Relaxed structures from a DFT study of a neutral Sb atom on N's site in H-covered GaN(000-1)

They can include metastable forms and reference structures, such as a clean host or a free molecule. Learned potentials proposed many of the starting structures, and made any amorphous part.

A slab (Ga60H27N62Sb), relaxed in r2SCAN+rVV10 with the first 45 atoms held:
150
Lattice="11.0051 0 0 -5.5026 9.5307 0 0 0 27.5" pbc="T T F"
H 3.243 0.852 6
H 8.646 2.382 6
H -0.883 3.12 6
H -2.26 4.028 6
H 3.143 5.559 6
H 4.619 6.297 6
H 3.243 7.205 6
H -2.359 8.736 6
H -0.883 9.474 6
N 3.668 0 6.337
N -1.834 3.177 6.337
N 3.668 6.354 6.337
H 9.171 0 6.707
H 0.917 1.588 6.707
H 6.42 1.588 6.707
H 3.668 3.177 6.707
H 0.917 4.765 6.707
H 6.42 4.765 6.707
H -1.834 6.354 6.707
H -4.585 7.942 6.707
H 0.917 7.942 6.707
Ga 3.668 0 8.277
Ga 9.171 0 8.277
Ga 0.917 1.588 8.277
Ga 6.42 1.588 8.277
Ga -1.834 3.177 8.277
Ga 3.668 3.177 8.277
Ga 0.917 4.765 8.277
Ga 6.42 4.765 8.277
Ga -1.834 6.354 8.277
Ga 3.668 6.354 8.277
Ga -4.585 7.942 8.277
Ga 0.917 7.942 8.277
N 1.834 0 8.915
N 7.337 0 8.915
N -0.917 1.588 8.915
N 4.586 1.588 8.915
N 1.834 3.177 8.915
N 7.337 3.177 8.915
N -0.917 4.765 8.915
N 4.585 4.765 8.915
N -3.668 6.354 8.915
N 1.834 6.354 8.915
N -0.917 7.942 8.915
N 4.585 7.942 8.915
Ga 7.337 0 10.85
Ga -3.668 6.353 10.85
Ga 1.837 0.002 10.862
Ga -0.916 1.593 10.862
Ga 4.582 1.587 10.862
Ga 1.833 3.177 10.85
Ga 7.341 3.177 10.862
Ga -0.916 4.761 10.862
Ga 4.582 4.766 10.862
Ga 1.837 6.352 10.862
Ga -0.918 7.945 10.863
Ga 4.584 7.94 10.863
N 3.667 0.001 11.511
N 9.174 0.003 11.5
N 0.918 1.589 11.511
N 6.417 1.591 11.501
N -1.832 3.177 11.516
N 3.666 3.177 11.51
N 0.918 4.765 11.511
N 6.417 4.763 11.501
N -1.831 6.351 11.5
N 3.667 6.353 11.511
N -4.584 7.945 11.502
N 0.918 7.94 11.502
Ga 9.175 0.005 13.441
Ga 6.418 1.594 13.442
Ga 6.418 4.76 13.442
Ga -1.83 6.349 13.441
Ga -4.583 7.946 13.444
Ga 0.919 7.938 13.444
Ga 3.663 0.004 13.453
Ga 0.92 1.59 13.456
Ga -1.829 3.177 13.46
Ga 3.66 3.177 13.453
Ga 0.92 4.764 13.456
Ga 3.663 6.35 13.453
N 1.831 0.003 14.109
N 7.338 0.003 14.075
N -0.91 1.587 14.107
N 4.583 1.594 14.097
N 1.831 3.177 14.126
N 7.339 3.177 14.092
N -0.91 4.767 14.107
N 4.583 4.76 14.097
N -3.667 6.351 14.075
N 1.831 6.351 14.109
N -0.919 7.942 14.077
N 4.583 7.943 14.077
Ga 7.328 0.009 16.009
Ga 4.588 1.58 16.037
Ga 7.341 3.177 16.038
Ga 4.588 4.774 16.037
Ga 7.328 6.345 16.009
Ga 4.587 7.933 16.011
Ga -0.915 7.952 16.011
Ga 1.834 -0.001 16.061
Ga -0.901 1.595 16.052
Ga 1.812 3.177 16.079
Ga -0.901 4.758 16.052
Ga 1.834 6.355 16.061
N 6.417 1.587 16.672
N -1.824 3.177 16.68
N 3.656 3.177 16.718
N 6.417 4.767 16.672
N -1.837 6.359 16.668
N 3.679 6.356 16.673
N 6.411 7.922 16.655
N 0.909 7.962 16.655
N -1.823 9.528 16.673
N 3.666 9.526 16.668
N 0.921 1.589 16.757
N 0.921 4.765 16.757
Ga 6.467 1.666 18.626
Ga 3.68 3.177 18.634
Ga 9.103 3.177 18.63
Ga 6.467 4.688 18.626
Ga -1.845 6.368 18.581
Ga 3.607 6.375 18.624
Ga -4.552 7.941 18.602
Ga 0.951 7.943 18.602
Ga -1.896 9.51 18.625
Ga 3.658 9.517 18.581
Ga 0.963 1.399 18.735
Ga 0.963 4.955 18.734
N 7.335 0.032 19.212
N 4.597 1.569 19.2
N 10.068 1.57 19.209
N -0.937 4.784 19.209
N 4.597 4.785 19.2
N 7.335 6.322 19.212
N -0.902 7.939 19.207
N 4.601 7.946 19.207
N 7.346 3.177 19.272
N 1.867 6.481 19.264
N -3.636 9.404 19.264
H 7.349 0.014 20.231
H 4.577 1.582 20.219
H 10.038 1.561 20.229
H -0.967 4.793 20.229
H 4.577 4.772 20.219
H -3.656 6.34 20.231
H -0.902 7.923 20.226
H 4.6 7.962 20.226
Sb 1.611 3.177 20.605
H 3.26 3.176 21.07

A slab (Ga60H27N62Sb), relaxed in r2SCAN+rVV10 with the first 45 atoms held:
150
Lattice="11.0051 0 0 -5.5026 9.5307 0 0 0 27.5" pbc="T T F"
H 3.243 0.852 6
H 8.646 2.382 6
H -0.883 3.12 6
H -2.26 4.028 6
H 3.143 5.559 6
H 4.619 6.297 6
H 3.243 7.205 6
H -2.359 8.736 6
H -0.883 9.474 6
N 3.668 0 6.337
N -1.834 3.177 6.337
N 3.668 6.354 6.337
H 9.171 0 6.707
H 0.917 1.588 6.707
H 6.42 1.588 6.707
H 3.668 3.177 6.707
H 0.917 4.765 6.707
H 6.42 4.765 6.707
H -1.834 6.354 6.707
H -4.585 7.942 6.707
H 0.917 7.942 6.707
Ga 3.668 0 8.277
Ga 9.171 0 8.277
Ga 0.917 1.588 8.277
Ga 6.42 1.588 8.277
Ga -1.834 3.177 8.277
Ga 3.668 3.177 8.277
Ga 0.917 4.765 8.277
Ga 6.42 4.765 8.277
Ga -1.834 6.354 8.277
Ga 3.668 6.354 8.277
Ga -4.585 7.942 8.277
Ga 0.917 7.942 8.277
N 1.834 0 8.915
N 7.337 0 8.915
N -0.917 1.588 8.915
N 4.586 1.588 8.915
N 1.834 3.177 8.915
N 7.337 3.177 8.915
N -0.917 4.765 8.915
N 4.585 4.765 8.915
N -3.668 6.354 8.915
N 1.834 6.354 8.915
N -0.917 7.942 8.915
N 4.585 7.942 8.915
Ga 1.834 3.175 10.85
Ga -3.668 6.356 10.85
Ga 1.837 0 10.861
Ga 7.337 0 10.851
Ga -0.917 1.59 10.862
Ga 4.582 1.585 10.862
Ga 7.339 3.177 10.862
Ga -0.918 4.763 10.863
Ga 4.584 4.767 10.863
Ga 1.837 6.354 10.862
Ga -0.92 7.946 10.862
Ga 4.586 7.941 10.862
N 3.665 0 11.516
N 9.174 0 11.506
N 0.918 1.585 11.51
N 6.417 1.59 11.502
N -1.833 3.175 11.508
N 3.668 3.175 11.506
N 0.918 4.764 11.502
N 6.421 4.767 11.502
N -1.834 6.356 11.506
N 3.67 6.356 11.508
N -4.584 7.946 11.51
N 0.914 7.941 11.502
Ga 9.177 0 13.448
Ga 6.417 1.589 13.444
Ga -1.833 3.175 13.449
Ga 3.665 3.171 13.448
Ga 0.919 4.764 13.444
Ga 6.421 4.767 13.444
Ga -1.837 6.359 13.449
Ga 3.669 6.356 13.449
Ga 0.915 7.942 13.444
Ga 3.662 0 13.459
Ga 0.92 1.583 13.454
Ga -4.582 7.948 13.454
N 1.834 0 14.133
N 7.341 0 14.077
N -0.91 1.588 14.103
N 4.582 1.583 14.103
N 1.831 3.171 14.102
N 7.336 3.177 14.084
N -0.919 4.769 14.079
N 4.584 4.762 14.079
N -3.671 6.359 14.102
N 1.834 6.354 14.084
N -0.92 7.947 14.103
N 4.592 7.943 14.103
Ga 7.332 0 16.013
Ga -0.909 1.597 16.046
Ga 4.589 1.578 16.046
Ga 1.823 3.174 16.045
Ga 7.336 3.177 16.028
Ga -0.914 4.761 16.014
Ga 4.588 4.77 16.014
Ga 1.834 6.354 16.028
Ga 7.325 6.356 16.045
Ga 4.594 7.934 16.046
Ga -0.914 7.953 16.046
Ga 1.834 0 16.088
N 9.171 0 16.671
N 6.424 1.58 16.666
N -1.829 3.185 16.666
N 3.668 3.177 16.671
N 0.908 4.765 16.666
N 6.41 4.766 16.666
N 3.674 6.346 16.666
N -1.834 6.354 16.671
N 0.921 7.951 16.666
N 3.665 0 16.752
N 0.919 1.586 16.752
N -4.584 7.945 16.752
Ga 9.164 0 18.585
Ga 6.497 1.658 18.62
Ga 3.672 3.183 18.585
Ga 9.072 3.209 18.619
Ga 6.442 4.664 18.62
Ga 0.939 4.867 18.62
Ga -1.831 6.348 18.585
Ga 3.57 6.322 18.619
Ga 0.994 7.873 18.62
Ga 3.704 0 18.711
Ga 0.899 1.619 18.711
Ga 6.402 7.912 18.711
N 7.336 0 19.21
N 4.653 1.633 19.196
N 10.016 1.625 19.196
N 1.839 3.258 19.196
N -0.917 4.765 19.209
N 4.586 4.766 19.209
N 7.342 6.273 19.196
N -0.85 7.898 19.196
N 4.513 7.906 19.196
N 7.337 3.177 19.279
N 1.834 6.354 19.279
H 7.352 0 20.229
H 10.008 1.6 20.215
H 4.635 1.652 20.215
H 1.864 3.252 20.215
H -0.925 4.778 20.228
H 4.578 4.753 20.228
H 7.367 6.279 20.215
H -0.867 7.879 20.215
H 4.505 7.931 20.215
Sb 1.834 0 20.5

A slab (Ga60H27N62Sb), relaxed in r2SCAN+rVV10 with the first 45 atoms held:
150
Lattice="11.0051 0 0 -5.5026 9.5307 0 0 0 27.5" pbc="T T F"
H 3.243 0.852 6
H 8.646 2.382 6
H -0.883 3.12 6
H -2.26 4.028 6
H 3.143 5.559 6
H 4.619 6.297 6
H 3.243 7.205 6
H -2.359 8.736 6
H -0.883 9.474 6
N 3.668 0 6.337
N -1.834 3.177 6.337
N 3.668 6.354 6.337
H 9.171 0 6.707
H 0.917 1.588 6.707
H 6.42 1.588 6.707
H 3.668 3.177 6.707
H 0.917 4.765 6.707
H 6.42 4.765 6.707
H -1.834 6.354 6.707
H -4.585 7.942 6.707
H 0.917 7.942 6.707
Ga 3.668 0 8.277
Ga 9.171 0 8.277
Ga 0.917 1.588 8.277
Ga 6.42 1.588 8.277
Ga -1.834 3.177 8.277
Ga 3.668 3.177 8.277
Ga 0.917 4.765 8.277
Ga 6.42 4.765 8.277
Ga -1.834 6.354 8.277
Ga 3.668 6.354 8.277
Ga -4.585 7.942 8.277
Ga 0.917 7.942 8.277
N 1.834 0 8.915
N 7.337 0 8.915
N -0.917 1.588 8.915
N 4.586 1.588 8.915
N 1.834 3.177 8.915
N 7.337 3.177 8.915
N -0.917 4.765 8.915
N 4.585 4.765 8.915
N -3.668 6.354 8.915
N 1.834 6.354 8.915
N -0.917 7.942 8.915
N 4.585 7.942 8.915
Ga 7.332 0.001 10.849
Ga -3.666 6.352 10.849
Ga 1.835 0.003 10.871
Ga -0.915 1.591 10.871
Ga 4.589 1.585 10.857
Ga 1.833 3.174 10.859
Ga 7.335 3.176 10.86
Ga -0.921 4.768 10.857
Ga 4.586 4.772 10.861
Ga 1.84 6.358 10.86
Ga -0.918 7.941 10.861
Ga 4.583 7.935 10.857
N 3.675 0 11.503
N 0.917 1.588 11.537
N 6.419 1.589 11.514
N -1.839 3.184 11.499
N 3.679 3.177 11.493
N 0.913 4.774 11.493
N 6.42 4.765 11.507
N -1.833 6.354 11.513
N 3.669 6.354 11.52
N 0.916 7.941 11.507
N 6.416 7.937 11.498
N 3.665 9.523 11.494
Ga 3.696 3.182 13.429
Ga 9.149 3.195 13.434
Ga 0.912 4.793 13.429
Ga 6.421 4.765 13.45
Ga 0.917 7.941 13.45
Ga 6.416 7.921 13.435
Ga -1.814 9.524 13.44
Ga 3.65 9.51 13.429
Ga 0.918 1.588 13.504
Ga 6.413 1.589 13.463
Ga -1.831 6.349 13.46
Ga 3.672 6.36 13.468
N 10.037 1.586 14.047
N 1.861 3.221 14.045
N 4.573 1.587 14.118
N 7.324 3.177 14.111
N -0.911 4.757 14.108
N 4.593 4.773 14.108
N -3.663 6.345 14.109
N 1.84 6.365 14.111
N -0.911 7.933 14.111
N 4.594 7.953 14.118
N -3.645 9.49 14.066
N 1.824 9.529 14.106
Ga 9.786 1.594 15.954
Ga 1.98 3.442 15.952
Ga -3.527 9.284 15.985
Ga 4.556 1.575 16.074
Ga 7.265 3.188 16.07
Ga -0.895 4.728 16.061
Ga 4.637 4.825 16.058
Ga 7.353 6.292 16.06
Ga 1.86 6.421 16.07
Ga -0.872 7.897 16.062
Ga 4.613 7.961 16.074
Ga 1.757 9.517 16.057
N 6.386 1.58 16.707
N 3.753 3.246 16.728
N 9.073 3.215 16.724
N 6.418 4.77 16.731
N 0.933 4.87 16.724
N -1.817 6.324 16.7
N 3.693 6.379 16.706
N 0.914 7.946 16.731
N 3.566 9.492 16.728
N 6.443 7.835 16.752
N -1.754 9.457 16.751
Sb 0.903 1.615 17.074
Ga -1.817 6.323 18.617
Ga 9.181 0.025 18.661
Ga 6.44 1.641 18.664
Ga 9.101 3.139 18.703
Ga 3.641 3.181 18.661
Ga 6.464 4.682 18.684
Ga 0.985 4.807 18.704
Ga 3.613 6.362 18.664
Ga 0.967 7.862 18.684
Ga -4.512 8.001 18.728
Ga -1.922 9.497 18.728
N 4.567 1.576 19.248
N -0.896 4.729 19.241
N 4.605 7.952 19.248
N 7.329 3.15 19.323
N 4.595 4.771 19.259
N -3.646 6.321 19.261
N 1.861 6.347 19.323
N -0.9 7.907 19.261
N 1.825 9.525 19.26
Ga 0.975 1.488 19.533
N 9.987 1.571 19.609
N 1.9 3.256 19.609
N -3.582 9.381 19.66
H 7.326 0.006 20.28
H 4.562 1.603 20.268
H -0.905 4.744 20.261
H 4.585 4.778 20.279
H -3.601 6.328 20.28
H -0.928 7.871 20.28
H 4.585 7.97 20.268
H 9.548 1.575 20.534
H 2.116 3.638 20.534

A slab (Ga60H27N62Sb), relaxed in r2SCAN+rVV10 with the first 45 atoms held:
150
Lattice="11.0051 0 0 -5.5026 9.5307 0 0 0 27.5" pbc="T T F"
H 3.243 0.852 6
H 8.646 2.382 6
H -0.883 3.12 6
H -2.26 4.028 6
H 3.143 5.559 6
H 4.619 6.297 6
H 3.243 7.205 6
H -2.359 8.736 6
H -0.883 9.474 6
N 3.668 0 6.337
N -1.834 3.177 6.337
N 3.668 6.354 6.337
H 9.171 0 6.707
H 0.917 1.588 6.707
H 6.42 1.588 6.707
H 3.668 3.177 6.707
H 0.917 4.765 6.707
H 6.42 4.765 6.707
H -1.834 6.354 6.707
H -4.585 7.942 6.707
H 0.917 7.942 6.707
Ga 3.668 0 8.277
Ga 9.171 0 8.277
Ga 0.917 1.588 8.277
Ga 6.42 1.588 8.277
Ga -1.834 3.177 8.277
Ga 3.668 3.177 8.277
Ga 0.917 4.765 8.277
Ga 6.42 4.765 8.277
Ga -1.834 6.354 8.277
Ga 3.668 6.354 8.277
Ga -4.585 7.942 8.277
Ga 0.917 7.942 8.277
N 1.834 0 8.915
N 7.337 0 8.915
N -0.917 1.588 8.915
N 4.586 1.588 8.915
N 1.834 3.177 8.915
N 7.337 3.177 8.915
N -0.917 4.765 8.915
N 4.585 4.765 8.915
N -3.668 6.354 8.915
N 1.834 6.354 8.915
N -0.917 7.942 8.915
N 4.585 7.942 8.915
Ga -3.668 6.357 10.849
Ga 1.834 9.527 10.849
Ga 4.582 1.59 10.872
Ga 10.083 1.592 10.861
Ga 1.838 3.177 10.859
Ga 7.343 3.177 10.857
Ga -0.922 4.762 10.861
Ga 4.582 4.764 10.872
Ga 1.835 6.357 10.857
Ga -0.916 7.943 10.861
Ga 4.587 7.942 10.861
Ga -3.668 9.528 10.857
N 9.172 0 11.501
N 0.913 1.582 11.497
N 6.426 1.589 11.497
N 3.669 3.177 11.54
N 9.169 3.177 11.517
N 0.913 4.772 11.497
N 6.426 4.765 11.497
N -1.833 6.354 11.501
N 3.665 6.36 11.503
N -4.585 7.944 11.512
N 0.917 7.94 11.512
N -1.838 9.525 11.503
Ga 9.171 0 13.441
Ga 0.902 1.571 13.435
Ga 6.442 1.584 13.435
Ga 0.902 4.783 13.435
Ga 6.442 4.77 13.435
Ga -1.834 6.354 13.441
Ga 3.661 6.375 13.44
Ga -1.842 9.509 13.44
Ga 3.668 3.177 13.507
Ga 9.159 3.177 13.464
Ga 0.923 7.932 13.459
Ga -4.58 7.952 13.459
N 1.84 0.011 14.122
N 4.609 1.549 14.064
N 10.076 1.586 14.101
N 1.788 3.177 14.063
N 7.324 3.177 14.122
N -0.929 4.768 14.101
N 4.609 4.805 14.064
N 1.84 6.343 14.122
N -3.66 6.364 14.1
N -0.912 7.93 14.101
N 4.59 7.955 14.101
N 1.842 9.521 14.1
Ga 4.741 1.32 15.976
Ga 10.023 1.584 16.048
Ga 1.523 3.177 15.975
Ga -0.982 4.77 16.048
Ga 4.741 5.034 15.976
Ga -3.632 6.408 16.047
Ga -0.888 7.883 16.048
Ga 4.615 8.002 16.048
Ga 1.871 9.476 16.047
Ga 1.85 0.029 16.087
Ga 7.304 3.177 16.087
Ga 1.85 6.325 16.087
N 9.171 0 16.719
N 6.504 1.509 16.734
N 0.806 1.556 16.734
N 9.149 3.177 16.698
N 0.806 4.798 16.734
N 6.504 4.845 16.734
N -1.834 6.354 16.719
N 3.696 6.467 16.733
N 0.928 7.923 16.699
N -4.574 7.962 16.699
N -1.807 9.418 16.733
Sb 3.668 3.177 17.077
Ga 9.171 0 18.63
Ga -1.834 6.354 18.63
Ga 3.62 0.015 18.709
Ga 0.954 1.554 18.709
Ga 6.431 1.638 18.71
Ga 9.074 3.177 18.65
Ga 6.431 4.716 18.71
Ga 0.954 4.8 18.71
Ga 3.62 6.339 18.709
Ga 0.966 7.858 18.651
Ga -4.537 8.026 18.651
N 1.845 0.018 19.291
N 10.07 1.598 19.258
N 7.316 3.177 19.291
N -0.935 4.755 19.258
N 1.845 6.335 19.291
N -3.668 6.374 19.259
N -0.9 7.932 19.258
N 4.603 7.953 19.258
N 1.835 9.51 19.259
Ga 3.668 3.177 19.523
N 4.649 1.479 19.614
N 1.708 3.177 19.614
N 4.649 4.875 19.613
H 10.031 1.594 20.278
H -0.974 4.76 20.278
H -3.644 6.406 20.278
H -0.884 7.896 20.278
H 4.619 7.989 20.278
H 1.858 9.479 20.278
H 4.848 1.133 20.554
H 1.309 3.177 20.555
H 4.848 5.221 20.554

A slab (Ga60H27N62Sb), relaxed in r2SCAN+rVV10 with the first 45 atoms held:
150
Lattice="11.0051 0 0 -5.5026 9.5307 0 0 0 27.5" pbc="T T F"
H 3.243 0.852 6
H 8.646 2.382 6
H -0.883 3.12 6
H -2.26 4.028 6
H 3.143 5.559 6
H 4.619 6.297 6
H 3.243 7.205 6
H -2.359 8.736 6
H -0.883 9.474 6
N 3.668 0 6.337
N -1.834 3.177 6.337
N 3.668 6.354 6.337
H 9.171 0 6.707
H 0.917 1.588 6.707
H 6.42 1.588 6.707
H 3.668 3.177 6.707
H 0.917 4.765 6.707
H 6.42 4.765 6.707
H -1.834 6.354 6.707
H -4.585 7.942 6.707
H 0.917 7.942 6.707
Ga 3.668 0 8.277
Ga 9.171 0 8.277
Ga 0.917 1.588 8.277
Ga 6.42 1.588 8.277
Ga -1.834 3.177 8.277
Ga 3.668 3.177 8.277
Ga 0.917 4.765 8.277
Ga 6.42 4.765 8.277
Ga -1.834 6.354 8.277
Ga 3.668 6.354 8.277
Ga -4.585 7.942 8.277
Ga 0.917 7.942 8.277
N 1.834 0 8.915
N 7.337 0 8.915
N -0.917 1.588 8.915
N 4.586 1.588 8.915
N 1.834 3.177 8.915
N 7.337 3.177 8.915
N -0.917 4.765 8.915
N 4.585 4.765 8.915
N -3.668 6.354 8.915
N 1.834 6.354 8.915
N -0.917 7.942 8.915
N 4.585 7.942 8.915
Ga 4.608 1.564 10.849
Ga 10.056 1.581 10.849
Ga -0.949 4.772 10.849
Ga 4.608 4.79 10.849
Ga 1.844 6.385 10.849
Ga -3.658 9.5 10.849
Ga 7.336 0 10.855
Ga 1.834 3.177 10.889
Ga 7.346 3.177 10.875
Ga -3.669 6.354 10.855
Ga 4.581 7.934 10.875
Ga -0.922 7.951 10.875
N 0.884 1.531 11.439
N 3.736 3.177 11.438
N 0.884 4.823 11.439
N 3.664 0.008 11.539
N 6.436 1.588 11.531
N -1.826 3.177 11.537
N 6.436 4.766 11.531
N 3.664 6.346 11.539
N -1.842 6.368 11.528
N 6.412 7.929 11.53
N 0.909 7.956 11.53
N 3.66 9.516 11.528
Ga 4.037 3.177 13.348
Ga 0.736 1.271 13.351
Ga 0.736 5.083 13.351
Ga 3.65 0.029 13.499
Ga 6.501 1.577 13.488
Ga -1.804 3.177 13.496
Ga 6.501 4.777 13.488
Ga 3.65 6.325 13.499
Ga -1.885 6.418 13.484
Ga 6.391 7.868 13.487
Ga 0.889 8.017 13.487
Ga 3.617 9.466 13.484
N 9.994 1.511 14.149
N 7.369 3.177 14.149
N -1.011 4.842 14.149
N 4.569 7.914 14.144
N -0.934 7.971 14.144
N 7.337 -0.001 14.161
N 4.698 1.546 14.155
Sb 1.838 3.177 14.23
N 4.698 4.808 14.155
N -3.667 6.355 14.161
N 1.814 6.473 14.159
N -3.688 9.411 14.159
Ga 1.812 0.007 16.13
Ga -0.898 1.582 16.108
Ga 4.593 1.603 16.119
Ga 7.351 3.177 16.11
Ga -0.898 4.772 16.108
Ga 4.593 4.751 16.119
Ga 1.812 6.346 16.13
Ga 7.326 6.355 16.103
Ga 4.583 7.919 16.095
Ga -0.92 7.966 16.095
Ga 1.823 9.529 16.103
Ga 1.818 3.177 16.605
N -1.807 3.177 16.748
N 3.663 0.018 16.757
N 6.427 1.585 16.759
N 6.427 4.769 16.759
N 3.662 6.335 16.757
N -1.838 6.366 16.752
N 6.408 7.93 16.763
N 0.905 7.954 16.763
N 3.665 9.519 16.752
N 0.866 1.525 16.942
N 3.743 3.177 16.947
N 0.866 4.828 16.942
Ga 3.597 0 18.725
Ga 6.47 1.652 18.715
Ga 9.106 3.177 18.712
Ga 6.47 4.701 18.715
Ga -1.83 6.356 18.668
Ga 3.597 6.354 18.725
Ga 0.963 7.884 18.72
Ga -4.54 8 18.72
Ga 3.672 9.528 18.668
Ga 0.934 1.469 18.888
Ga 3.734 3.177 18.858
Ga 0.935 4.885 18.888
N 7.343 0.003 19.295
N 7.346 3.177 19.349
N -3.662 6.351 19.295
N -0.906 7.94 19.292
N 4.596 7.944 19.292
N 4.62 1.547 19.378
N 10.057 1.586 19.371
N 1.839 3.177 19.404
N -0.949 4.768 19.371
N 4.62 4.807 19.378
N 1.865 6.403 19.44
N -3.638 9.482 19.44
H -3.64 6.357 20.314
H -0.926 7.926 20.311
H 4.577 7.959 20.311
H 1.862 9.528 20.314
H 4.66 1.473 20.394
H 9.931 1.578 20.383
H 1.846 3.177 20.426
H -1.074 4.776 20.383
H 4.66 4.881 20.394

A slab (Ga60H27N62Sb), relaxed in r2SCAN+rVV10 with the first 45 atoms held:
150
Lattice="11.0051 0 0 -5.5026 9.5307 0 0 0 27.5" pbc="T T F"
H 3.243 0.852 6
H 8.646 2.382 6
H -0.883 3.12 6
H -2.26 4.028 6
H 3.143 5.559 6
H 4.619 6.297 6
H 3.243 7.205 6
H -2.359 8.736 6
H -0.883 9.474 6
N 3.668 0 6.337
N -1.834 3.177 6.337
N 3.668 6.354 6.337
H 9.171 0 6.707
H 0.917 1.588 6.707
H 6.42 1.588 6.707
H 3.668 3.177 6.707
H 0.917 4.765 6.707
H 6.42 4.765 6.707
H -1.834 6.354 6.707
H -4.585 7.942 6.707
H 0.917 7.942 6.707
Ga 3.668 0 8.277
Ga 9.171 0 8.277
Ga 0.917 1.588 8.277
Ga 6.42 1.588 8.277
Ga -1.834 3.177 8.277
Ga 3.668 3.177 8.277
Ga 0.917 4.765 8.277
Ga 6.42 4.765 8.277
Ga -1.834 6.354 8.277
Ga 3.668 6.354 8.277
Ga -4.585 7.942 8.277
Ga 0.917 7.942 8.277
N 1.834 0 8.915
N 7.337 0 8.915
N -0.917 1.588 8.915
N 4.586 1.588 8.915
N 1.834 3.177 8.915
N 7.337 3.177 8.915
N -0.917 4.765 8.915
N 4.585 4.765 8.915
N -3.668 6.354 8.915
N 1.834 6.354 8.915
N -0.917 7.942 8.915
N 4.585 7.942 8.915
Ga 1.84 3.204 10.839
Ga 7.342 6.327 10.839
Ga 1.836 0 10.904
Ga 7.344 0 10.86
Ga 4.604 1.604 10.851
Ga 10.06 1.599 10.851
Ga 7.339 3.177 10.865
Ga -0.922 4.769 10.872
Ga 4.58 4.761 10.872
Ga 1.837 6.354 10.865
Ga -0.898 7.926 10.851
Ga 4.557 7.932 10.851
N 3.723 0 11.457
N 9.18 0 11.528
N 0.888 1.635 11.45
N 6.434 1.59 11.524
N -1.842 3.19 11.53
N 3.665 3.169 11.528
N 0.909 4.78 11.524
N 6.411 4.751 11.524
N 3.66 6.341 11.53
N -1.838 6.362 11.528
N 0.932 7.941 11.524
N 6.391 7.896 11.451
Ga 3.986 0 13.369
Ga 0.758 1.864 13.362
Ga 6.262 7.667 13.362
Ga 9.202 0 13.485
Ga 6.496 1.601 13.478
Ga 3.653 3.15 13.485
Ga 9.122 3.237 13.483
Ga 6.392 4.693 13.478
Ga 0.89 4.838 13.478
Ga 3.62 6.294 13.483
Ga -1.85 6.381 13.485
Ga 0.993 7.93 13.478
N 7.369 0 14.136
N 4.695 1.632 14.143
N 9.996 1.661 14.143
N 1.817 3.294 14.141
N 4.569 4.737 14.137
N -0.933 4.794 14.137
N 7.32 6.237 14.141
N -0.807 7.898 14.143
N 4.494 7.87 14.143
N 7.336 3.177 14.156
N 1.834 6.354 14.156
Sb 1.832 0.001 14.39
Ga 7.346 0 16.083
Ga -0.895 1.617 16.1
Ga 4.6 1.556 16.1
Ga 1.798 3.173 16.099
Ga 7.336 3.177 16.101
Ga -0.922 4.774 16.084
Ga 4.581 4.757 16.084
Ga 1.834 6.354 16.101
Ga 7.301 6.358 16.099
Ga 4.607 7.914 16.1
Ga -0.903 7.975 16.1
N 9.196 0 16.746
N 3.655 3.155 16.746
N -1.847 6.376 16.746
Ga 1.834 0 16.829
N 6.435 1.582 16.751
N -1.836 3.194 16.75
N 0.904 4.776 16.751
N 6.406 4.755 16.751
N 3.666 6.337 16.75
N 0.933 7.949 16.751
N 3.806 0 16.95
N 0.848 1.708 16.951
N 6.351 7.823 16.951
Ga 9.173 0 18.663
Ga 6.471 1.658 18.699
Ga 3.667 3.175 18.663
Ga 9.085 3.186 18.698
Ga 6.455 4.687 18.699
Ga 0.952 4.844 18.699
Ga 3.583 6.345 18.698
Ga -1.835 6.355 18.663
Ga 0.968 7.873 18.699
Ga 3.716 0 18.885
Ga 0.893 1.63 18.886
Ga 6.396 7.901 18.885
N 1.834 0 19.147
N 7.332 0 19.284
N -0.914 4.761 19.284
N 4.588 4.77 19.284
N 4.619 1.634 19.387
N 10.032 1.595 19.387
N 1.857 3.229 19.388
N 7.337 3.177 19.362
N 7.359 6.302 19.388
N 1.834 6.354 19.362
N -0.883 7.897 19.387
N 4.529 7.936 19.387
H 7.352 0 20.304
H -0.924 4.778 20.303
H 4.578 4.753 20.304
H 9.888 1.588 20.396
H 4.685 1.762 20.396
H 1.934 3.35 20.397
H -3.568 6.18 20.396
H -0.817 7.769 20.396
H 4.385 7.942 20.396
